First-principles data

- ordered CrI2.5Br0.5, two-dimensional crystal: vdW-DF2 (remark: doubtful: it includes the strain energy of another functional's geometry) enthalpy of mixing from the two-dimensional end members CrI3 and CrBr3 of the same structure type 3.203 meV atom⁻¹